Computed values

crystal  case  theory  shortest nonbonded distance from adsorbate N to surface H [Å]
SiH3(NMe2) adsorbed on GaAs(100)-(2×2), ending in As dimers with one H each  coverage 0.78 per nm², intact  r2SCAN+rVV10  2.37